First-principles data

B2GP-PLYP-D3(BJ)//ωB97X-D3(BJ) run on gas-phase dissociative electron attachment e⁻ + InH(OtBu) → In(OtBu)⁻ + H (remark: not checked against measurements) finished: thermochemical threshold E_th(0 K) = 0.64 eV
rev-vdW-DF2 run on Si2Cl6 on the bare tungsten (110) surface, coverage 0.88 per nm², intact (remark: the same calculation in r2SCAN+rVV10 missed its lab check; at best metastable, as a reacted form is lower in r2SCAN+rVV10) finished: energy of adsorption, negative when adsorption is favorable = -0.71 eV
transition-state theory on PBE0-D3(BJ) run on the gas-phase reaction SiEt(NMe2)3 → SiH(NMe2)3 + C2H4 (remark: not checked against measurements) finished: log10[k∞(200 °C)/s⁻¹] = -27.3, log10[k∞(300 °C)/s⁻¹] = -20.4, log10[k∞(400 °C)/s⁻¹] = -15.6
r²SCAN+rVV10//rev-vdW-DF2 run on CaCl2-type platinic oxide (remark: not checked against measurements) finished: Δ_fG at T = 200 °C, harmonic, referenced to Pt(s) + O2(g) at p(O2) = 1 bar = -0.334 eV/atom, Δ_fG at T = 300 °C, harmonic, referenced to Pt(s) + O2(g) at p(O2) = 1 bar = -0.267 eV/atom, Δ_fG at T = 400 °C, harmonic, referenced to Pt(s) + O2(g) at p(O2) = 1 bar = -0.201 eV/atom
optB86b-vdW on r²SCAN geometries run on cubic titanium(III) nitride (Fm-3m), substitutional iron on the titanium site, rich limits set by the pure elements or spontaneous vacancies, ignoring other compounds (remark: not checked against measurements) finished: defect formation energy of dissolved Fe, Ti-rich chemical potentials, bulk Fe reference = 2.98 eV, defect formation energy of dissolved Fe, N-rich chemical potentials, bulk Fe reference = 0.46 eV
DFT (r2SCAN) run on cubic boron nitride (F-43m), C on N's site at the intrinsic stacking fault on (111), charge -1 (remark: not checked against measurements) finished: dopant segregation energy at the site closest to the fault plane, taken from the side of the polar fault with the lower dopant energy, negative values meaning segregation is favored = 0.021 eV, minimum segregation energy over sites near the planar fault, for the side of the polar fault on which the defect has the lower energy, negative if bound to the fault = -0.027 eV
DFT (PBEsol) run on wurtzite AlN:Si with 6.25% cation-site substitution and 2.08% of cation sites vacant for charge compensation, (0001) film at +2% biaxial strain, one quasi-random Al44Si3N48 cell (remark: not checked against measurements) finished: a-axis lattice constant = 3.166 Å, c = 4.912 Å
r²SCAN+rVV10 run on SiN:H (Si-rich, amorphous, H content 13 at.%, model Si52N56H16), reaction Si-H + H2O → Si-OH + H2 of one molecule with one Si-H bond, at one 1.49 Å bond picked for a low transition state, with the attacked Si bonded to 1 H, 2 N and 1 Si, and the leaving H to 1 Si, with the molecule beside it, before it reacts (remark: the glass is a bond-switching model) finished: Si–H distance (attacked atom to leaving atom) = 1.51 Å, separation between the Si under attack and the incoming molecule's O = 1.94 Å, separation between the incoming molecule's O and the transferred H = 0.97 Å, d(H_leaving–H_transferred) = 2.38 Å